r2SCAN gives O at a vacancy trap on the Al sublattice of ruthenium aluminide in Pm-3m, No. 221 (O with 2 Al and 2 Ru neighbors, one Ru leaving its site to form the antisite Ru_Al) a closest O-Al contact of 1.82 Å, a closest O-Ru contact of 2.29 Å and an O–vacancy distance (vacancy on the nearest ideal Ru site) of 1.24 Å.